| Formula | Space group | System | Theory | Remark | Result |
|---|---|---|---|---|---|
| tetragonal Ir5Rh3 | P4/mmm, No. 123 | - | r²SCAN | - | lowest optical-branch frequency at the BZ center (negative for an imaginary mode) 66.70 1/cm |
| orthorhombic Mg3O4Zn | Imm2, No. 44 | pressurized to 12 GPa | GGA-PBEsol | - | lowest optical-branch frequency at the BZ center (negative for an imaginary mode) 171.5 1/cm; direction-averaged lattice contribution to the thermal conductivity at room temperature 34.44 W/mK; mean κ_lat of the monoisotopic crystal at room temperature 35.96 W/mK |
| monoclinic Al3As8In5 | Cm, No. 8 | - | GGA-PBEsol | - | lowest optical-branch frequency at the BZ center (negative for an imaginary mode) 37.13 1/cm |
| orthorhombic N3NbTi2 | Immm, No. 71 | - | GGA-PBEsol | - | lowest optical-branch frequency at the BZ center (negative for an imaginary mode) 130.4 1/cm |
| cubic RhTa3 | Fm-3m, No. 225 | - | r²SCAN | - | lowest optical-branch frequency at the BZ center (negative for an imaginary mode) 152.5 1/cm |
| tetragonal As2Ir2Sr | I4/mmm, No. 139 | - | SevenNet-0 (machine-learned potential) | - | lowest optical-branch frequency at the BZ center (negative for an imaginary mode) 26.31 1/cm |
| tetragonal Al2Cu2Nb2NiRh | P-4m2, No. 115 | - | GGA-PBEsol | - | lowest optical-branch frequency at the BZ center (negative for an imaginary mode) 47.17 1/cm; phonon contribution to the basal-plane electrical resistivity at room temperature 65.58 μΩ-cm; phonon resistivity ρ_ph parallel to c at room temperature 64.83 μΩ-cm; electron-phonon coupling constant λ 0.546; electron mean free path λ (300 K) 3.059 nm |
| tetragonal Ru3W | P4/mmm, No. 123 | - | GGA-PBEsol | - | lowest optical-branch frequency at the BZ center (negative for an imaginary mode) 104.7 1/cm; phonon contribution to the basal-plane electrical resistivity at room temperature 14.51 μΩ-cm; phonon resistivity ρ_ph parallel to c at room temperature 22.19 μΩ-cm; electron-phonon coupling constant λ 0.758; electron mean free path λ (300 K) 4.360 nm |
| trigonal Ir3Sc2Zn | P-3m1, No. 164 | - | PET-OMat-S (machine-learned potential) | - | lowest optical-branch frequency at the BZ center (negative for an imaginary mode) 98.82 1/cm |
| trigonal GaN4Sb3 | P3m1, No. 156 | - | GGA-PBEsol | - | lowest optical-branch frequency at the BZ center (negative for an imaginary mode) 53.32 1/cm |
| MAX-phase CGaMo2 | - | biaxial ε_∥ = +1%, (0001) plane | MACE-MPA-0 (machine-learned potential) | - | lowest optical-branch frequency at the BZ center (negative for an imaginary mode) 55.64 1/cm |
| orthorhombic GeO4Rh | Cmmm, No. 65 | - | HSE | - | lowest optical-branch frequency at the BZ center (negative for an imaginary mode) 149.3 1/cm |
| Pb2Sn2SeTe3 | R3m | +0.5% biaxial strain in the (0001) plane | GGA-PBEsol | - | lowest optical-branch frequency at the BZ center (negative for an imaginary mode) 30.39 1/cm |
| tetragonal Ge2HfRu2 | I4/mmm, No. 139 | - | GGA-PBEsol | - | lowest optical-branch frequency at the BZ center (negative for an imaginary mode) 65.80 1/cm |
| Sn2GeS3Se3 | P3m1 | - | PET-OMat-S+D3(BJ) (machine-learned potential) | - | lowest optical-branch frequency at the BZ center (negative for an imaginary mode) 21.56 1/cm |
| ScNiCu | Imma | - | GGA-PBEsol | - | lowest optical-branch frequency at the BZ center (negative for an imaginary mode) 106.0 1/cm; electron-phonon coupling constant λ 0.294; electron mean free path λ (300 K) 5.574 nm |
| trigonal Al3As2InN2 | P3m1, No. 156 | shear strain of +1.2% between the [1-100] and [11-20] directions | r²SCAN | - | lowest optical-branch frequency at the BZ center (negative for an imaginary mode) 58.71 1/cm |
| MoO3-II | P21/m | -1.5% uniaxial strain along [001] | r²SCAN+rVV10 | - | lowest optical-branch frequency at the BZ center (negative for an imaginary mode) 101.8 1/cm |
| trigonal BaGe2Te3 | P-3m1, No. 164 | - | rVV10+SOC | - | lowest optical-branch frequency at the BZ center (negative for an imaginary mode) -61.86 1/cm |
| monoclinic Br4Cl2HfNa2 | C2/m, No. 12 | same cell size and shape as In2HfCl2Br4 | r²SCAN | - | lowest optical-branch frequency at the BZ center (negative for an imaginary mode) -31.89 1/cm; average high-frequency dielectric constant 2.951; zero-frequency electronic refractive index (directional average) 1.718 |
| trigonal BIn3N3P | P3m1, No. 156 | +2% biaxial strain parallel to (11-20), zero out-of-plane strain | r²SCAN | - | lowest optical-branch frequency at the BZ center (negative for an imaginary mode) 61.68 1/cm |
| rhombohedral GaLa4Mg3 | R-3m, No. 166 | uniaxial [1-100] strain of +3% | GGA-PBEsol | - | lowest optical-branch frequency at the BZ center (negative for an imaginary mode) 61.23 1/cm |
| perfluoromethane phase II | - | pressurized to 2 GPa | rVV10 | - | lowest optical-branch frequency at the BZ center (negative for an imaginary mode) 60.92 1/cm |
| trigonal dititanium nitride | P-3m1, No. 164 | shear strain of +3.6% between the [11-20] and [1-100] directions | GFN1-xTB (tight binding) | - | lowest optical-branch frequency at the BZ center (negative for an imaginary mode) 171.8 1/cm |
| MgCd4Te5 | I-4m2 | - | HSE | - | lowest optical-branch frequency at the BZ center (negative for an imaginary mode) 30.77 1/cm |
| tetragonal GaInNa2Se4 | I-4, No. 82 | pressurized to 1 GPa | PET-OMat-S (machine-learned potential) | - | lowest optical-branch frequency at the BZ center (negative for an imaginary mode) 45.83 1/cm |
| beta-HfMo2O8 | C2/c | - | HISS | - | lowest optical-branch frequency at the BZ center (negative for an imaginary mode) 70.38 1/cm |
| trigonal SSe3TiW | P3m1, No. 156 | - | r²SCAN+rVV10 | - | lowest optical-branch frequency at the BZ center (negative for an imaginary mode) 28.32 1/cm |
| monoclinic GePbSi | C2/m, No. 12 | - | GGA-PBEsol | metallic, and in good metals electrons carry most of the heat; the lattice part leaves out scattering by electrons, so may be too high | lowest optical-branch frequency at the BZ center (negative for an imaginary mode) 32.62 1/cm; direction-averaged lattice contribution to the thermal conductivity at room temperature 8.493 W/mK; mean κ_lat of the monoisotopic crystal at room temperature 8.623 W/mK |
| N3SO2F | Cc | at 1.5 GPa | rVV10 | - | lowest optical-branch frequency at the BZ center (negative for an imaginary mode) 57.13 1/cm |
| trigonal AsBiO6Sr | P312, No. 149 | biaxial ε_∥ = -1.2%, (0001) plane | PET-OMAD-S (machine-learned potential) | - | lowest optical-branch frequency at the BZ center (negative for an imaginary mode) 106.0 1/cm |
| cubic manganese aluminum | Pm-3m, No. 221 | biaxial ε_∥ = +2%, (111) plane | r²SCAN | - | lowest optical-branch frequency at the BZ center (negative for an imaginary mode) 281.0 1/cm |